transition-state theory on r²SCAN+rVV10 gives the etch step (*Si)2(*SiF)Si• + HCl(g) → (*Si)2(*SiF)SiCl + H(g) (the dangling bond taking Cl from HCl) on silicon (100) surface in the 2×1 reconstruction with one fluorine atom at each end of every dimer (1.18 nm² slab model) (remark: this method missed its lab check on barriers; semilocal DFT tends to lower or remove radicals' barriers) a log₁₀ of the barrier-crossing rate (s⁻¹ per free site) from the gas phase at 25 °C and 1 Torr of -4.3, a log₁₀ of the barrier-crossing rate (s⁻¹ per free site) from the gas phase at 250 °C and 1 Torr of -0.7, a log₁₀ of the barrier-crossing rate (s⁻¹ per free site) from the gas phase at 600 °C and 1 Torr of 1.5, a log10 k (k in s⁻¹, reaction from the adsorbed state, 25 °C) of 0.7, a log10 k (k in s⁻¹, reaction from the adsorbed state, 250 °C) of 6.2 and a log10 k (k in s⁻¹, reaction from the adsorbed state, 600 °C) of 9.2.

transition-state theory on r²SCAN+rVV10 predicts that the reaction O-HfI3* + NH3 → O-HfI2(NH2)* + HI (co-reactant's ligand exchange; following O-H* + HfI4 → O-HfI3* + HI; the grafted Hf is bonded to one O and one OH of the surface) on α-cristobalite SiO2(101) with single silanols (one OH per surface Si) at 4.9 per nm² (lateral cell area of 1.63 nm²) (remark: this method missed its lab check on barriers; a lower path may exist; the products lie above the transition state) has a log10 r (r in s⁻¹ per free site), from the gas phase at 1 Torr and 300 °C of -1.9, a log10 r (r in s⁻¹ per free site), from the gas phase at 1 Torr and 400 °C of -1.4, a log10 of the surface reaction rate constant in s⁻¹, starting from the adsorbed state, at 100 °C of -7.9, a log10 of the surface reaction rate constant in s⁻¹, starting from the adsorbed state, at 200 °C of -3.6, a log10 of the surface reaction rate constant in s⁻¹, starting from the adsorbed state, at 300 °C of -0.7 and a log10 of the surface reaction rate constant in s⁻¹, starting from the adsorbed state, at 400 °C of 1.3.

transition-state theory on rev-vdW-DF2//r²SCAN+rVV10 predicts that the etch step (*GeH)(*Si)2SiF + HF(g) → (*Si)2SiF2 + *GeH2 (HF breaking the Si-Ge dimer bond) on (100) surface of Si0.5Ge0.5 in the 2×1 reconstruction with one H at each end of every dimer (attack on the 2.46 Å bond of Si, initial distances to F, Si, Si and Ge of 1.62, 2.35, 2.36 and 2.46 Å respectively, 1.22 nm² slab cell) (remark: r2SCAN+rVV10 missed its lab check on barriers; one random arrangement of the alloy) has a log₁₀ of the barrier-crossing rate (s⁻¹ per free site) from the gas phase at 25 °C and 1 Torr of -12.1, a log₁₀ of the barrier-crossing rate (s⁻¹ per free site) from the gas phase at 250 °C and 1 Torr of -5.5, a log₁₀ of the barrier-crossing rate (s⁻¹ per free site) from the gas phase at 600 °C and 1 Torr of -1.9, a log10 k (k in s⁻¹, reaction from the adsorbed state, 25 °C) of -7.8, a log10 k (k in s⁻¹, reaction from the adsorbed state, 250 °C) of 1.0 and a log10 k (k in s⁻¹, reaction from the adsorbed state, 600 °C) of 5.7.